Calculated properties

gaseous GaCl2(NMe3), name: dichloro(trimethylamine)gallium by ωB97X-D3(BJ) → gallium–chlorine distance (centre to ligand) 2.203 Å, distance between the gallium and nitrogen atoms 2.119 Å, Cl-Ga-Cl bond angle 113 deg, angle between the Ga–Cl and Ga–N bonds 99 deg
gaseous FeCp(OH), name: (cyclopentadienyl)(hydroxo)iron by ωB97M-V//ωB97X-D3(BJ) (remark: not checked against measurements; a ground state's spin is unsure; spin-contaminated) → adiabatic ionisation energy 7.95 eV
gaseous Ir(N2)⁻, singlet, anion of: (dinitrogen)iridium by ωB97X-D3(BJ) (remark: a ground state's spin is unsure) → net atomic charge of iridium in the Hirshfeld scheme -0.68 e, Hirshfeld charge on the dinitrogen ligand -0.32 e
the reaction SiCl2(CH3)2* → SiCl(CH3)2* + Cl* on Ir(111) by rev-vdW-DF2 (remark: not checked against measurements) → reaction energy E_rxn, non-interacting separate adsorbates -1.21 eV